According to PBEsol, monoclinic ZrCl4 (P2/c, #13) (+2.4% biaxial strain in the (010) plane, other dimensions held) has a calculated direct gap E_g,dir of 3.496 eV.
At the PBE+U level, CdMnV2O6 (Pc) shows a magnetic moment per atom of 0.00 μ_B/atom.
At the GFN1-xTB (tight binding) level, orthorhombic GaAl3PSbAs2 (Amm2, #38) (+3.6% biaxial strain in the (001) plane) shows a V/N of 23.3 Å^3/atom.
At the PBE level, TlAg2AsO4 (I-42m) shows a calculated direct gap E_g,dir of 1.703 eV.
At the PBEsol level, HfTa2W4N7 (C2/m) (remark: doubtful: it includes the strain energy of another functional's geometry) shows a ΔE_f of -0.67 eV atom⁻¹.
According to SevenNet-0 (machine-learned potential), Ba2ZrRuO6 (P4/mmm) (remark: not the ground state) has a V/N of 14.5 Å^3/atom.
At the PBEsol level, Ta2O5 (Pmm2) (-3.6% uniaxial strain along [010], other dimensions held) (remark: doubtful) shows an elastic strain energy of 17.76 meV per atom.
According to PBEsol, orthorhombic CsNbWO6 (Imma, #74) (+4.5% biaxial strain in the (100) plane) (remark: doubtful) has a directionally averaged hole effective mass (harmonic mean) of 1.700 mₑ.